Computed values

Compound  Space group  Theory  Electron-phonon coupling λ in r2SCAN
Ag4Mg  I4/m  linear response in r2SCAN  0.19
Y2PaTc2  C2/c  linear response in r2SCAN  0.49
HgIn4Te3  P2/c  linear response in r2SCAN  0.74
La2LiMg16  R3m  linear response in r2SCAN  0.33
MoZn2  P63/mmc  linear response in r2SCAN  0.54
Ac3ThBi4  Cmmm  linear response in r2SCAN  0.18
Ni5Cu2Be5Zn2  P4/mmm  linear response in r2SCAN  0.17
YZr6NbN8  Fm-3m  linear response in r2SCAN  1.02
Ba6IrPt  R3  linear response in r2SCAN  0.17
Na2Rb2Se  R-3m  linear response in r2SCAN  0.19
orthorhombic Ag3Sn  -  linear response in r2SCAN  0.35
La3Ni  Pnma  linear response in r2SCAN  0.94